{"formula": "AgBiOSe", "sg": "P4/nmm", "case": "(101) surface, slab thickness = 11.0 Å", "xc": "HSE06", "VBM depth below vacuum [eV]": 5.28}
{"formula": "orthorhombic perovskite YInO3", "case": "(100) surface, slab thickness = 5.8 Å", "xc": "vdW-DF-cx", "VBM depth below vacuum [eV]": 5.75}
{"formula": "Hg2Zn3S5", "sg": "Imm2", "case": "(100) surface, slab thickness = 7.8 Å", "xc": "HSE06", "VBM depth below vacuum [eV]": 6.53}
{"formula": "Be2ZnSe3", "sg": "Cc", "case": "(010) surface, slab thickness = 16.9 Å", "xc": "optB86b-vdW", "VBM depth below vacuum [eV]": 5.89}
{"formula": "Cu2O", "sg": "P43212", "case": "(101) surface, slab thickness = 10.5 Å", "experiment": "Cu2O (Pn-3m): ionisation energy = 5.15 eV (photoemission threshold)", "xc": "PBEsol", "remark": "doubtful: the cells may differ in a second way, such as a distortion that only some of them made, so their differences needn't come from the stated change", "VBM depth below vacuum [eV]": 5.06}
{"formula": "Ba2TiSe4", "sg": "I4/mmm", "case": "(100) surface, slab thickness = 12.3 Å", "xc": "r²SCAN+SOC", "remark": "doubtful: the cell's symmetry or starting geometry may have kept it from a lower structure", "VBM depth below vacuum [eV]": 4.40}
{"formula": "Ga5P2Sb3", "sg": "R3m", "case": "(11-20) surface, slab thickness = 8.3 Å", "xc": "TASK", "VBM depth below vacuum [eV]": 4.97}
{"formula": "Rb4IrO4", "sg": "I4/m", "case": "(100) surface, 16.3 Å film", "xc": "LDA", "remark": "not the ground state", "VBM depth below vacuum [eV]": 1.06}